crystal, space group, case, method, remark, result, observed
Zn2Mg4S4TeSe, Cm, +3% shear strain between [001] and [010], DFT-HSE06, without LO-TO splitting, ω_max(Γ) 350 cm^-1, -
AlSc2N3, Pmmm, -, DFT (LDA), doubtful: the gap is so narrow that the bands may be inverted, electron band mass 0.15 mₑ, -
BAl2N3, Cc, -, DFT-PBEsol, -, "calculated direct gap Eg,dir 3.106 eV", -
IrLaSi3, I4mm, -, DFT-r2SCAN, -, calculated band gap 0.00 eV, "band gap = 0 eV (a metal, no gap)"
CdZr3Rh2, Fmmm, -, DFT-PBEsol, -, formation energy from the elements -0.20 eV per atom, -
Cd4Sr2Ba2Si3Ge, I4mm, -, DFT-r2SCAN, -, formation energy from the elements -0.42 eV per atom, -
GaNa4I2Cl3, Cm, -, PET-MAD-S 1.6 (machine-learned potential), -, cell volume per atom 27.4 Å^3/atom, -
Fe8Pd, I4/mmm, -, vdW-DF2, -, formation energy from the elements 0.03 eV per atom, -
GaHf2Sb3, P-4m2, at 4.5 GPa, DFT-HSE06, -, cell volume per atom 21.1 Å^3/atom, -
TiHf2Se6, C2/m, -, HSE06+D3(BJ), -, calculated band gap 0.68 eV, -
ordered Sc0.5Ga0.5N, P2/m, +1.2% biaxial strain in the (100) plane, DFT-r2SCAN, -, calculated band gap 1.62 eV, -
cesium dichlorobromide, P6_3/mmc, -, DFT (LDA), -, reciprocal of the direction-averaged inverse hole effective mass 1.760 mₑ; elastic modulus C11 15.88 GPa; elastic modulus C12 12.19 GPa; elastic modulus C13 9.26 GPa; elastic modulus C33 11.54 GPa, -
Y3LaSe8, Cm, -, DFT-r2SCAN, -, static dielectric constant 12.6, -
chalcopyrite copper aluminum ditelluride, -, at 0.5 GPa, rVV10, -, cell volume per atom 28.4 Å^3/atom, -
RhPdAg4, Pmmm, -, DFT-r2SCAN, -, DOS within ~0.2 eV of EF 0.428 states/eV per atom; spin polarisation near the Fermi level -31.66 %; largest on-site spin moment 0.800 μ_B, -
WSi, P213, -, SCAN, -, cell volume per atom 14.2 Å^3/atom, -
CaSn3Se4, Pm-3m, -, DFT-r2SCAN, -, formation energy from the elements -0.87 eV per atom, -
BiZn3Ca3Sb2H3, R3, -, DFT-r2SCAN, -, cell volume per atom 20.0 Å^3/atom, -
SnPb2GeAs4, I-4, -, DFT-HSE06, -, "calculated direct gap Eg,dir 0.388 eV", -
BiPb2Sr, P4/mmm, "+1.6% biaxial strain in the (110) plane, other dimensions held", vdW-DF-C09, doubtful: the differences between the cells may be largely numerical noise or rounding; without LO-TO splitting, ω_max(Γ) 126 cm^-1, -
GaAuS2, R-3m, -, DFT-HSE06, -, "calculated direct gap Eg,dir 2.492 eV; reciprocal of the direction-averaged inverse hole effective mass 0.527 mₑ", -
ZnIr3, Pmmm, -, DFT-r2SCAN, -, crystallographic density Dx 19.00 g/cc; mean nearest-neighbour (NN) spacing 2.700 angstrom; length of lattice vector a 2.736 angstrom; b 3.789 angstrom; unit-cell edge length c 5.412 angstrom; mean distance between the iridium site and the 12 closest atoms 2.707 angstrom, -
Ag2BaCl8, I422, -, SevenNet-l3i5 (machine-learned potential), -, cell volume per atom 31.4 Å^3/atom, -
Sr2IrGa, R3m, -, vdW-DF-cx, -, formation energy from the elements -0.42 eV per atom, -